Simulation summary

* free-standing (-111) slab of monoclinic (P21/c) ZrO2 with 6 cation layers, with 2 H2O taken up on each face, doped with 1 Ti for Zr per 44 Å² cell, dopants in the middle layers: r²SCAN on r²SCAN+rVV10 geometries (remark: not checked against measurements; sensitive to the arrangement of H) magnitude of the dopant-induced change in the vacuum potential step across the slab 0.07 eV